r2SCAN run on arsenic-doped diamond (Fd-3m, 1.56% of C sites substituted, 2.8×10²¹ cm⁻³), neutral dopants arranged periodically, cell fixed to the undoped r2SCAN cell (remark: not checked against measurements) finished: spin-orbit correction to the Fermi energy measured from the conduction band minimum of the undoped host with rigid bands at the same electron density = 0.000 eV
r2SCAN run on bulk ZnTe (F-43m) in which 1.56% of the tellurium sites are occupied by arsenic (impurity density 2.8×10²⁰ cm⁻³), periodically arranged neutral dopants, cell fixed to the undoped r2SCAN+rVV10 one (remark: not checked against measurements) finished: spin-orbit correction to the Fermi level's depth below the valence band maximum of the undoped host with rigid bands at the same hole density = 0.095 eV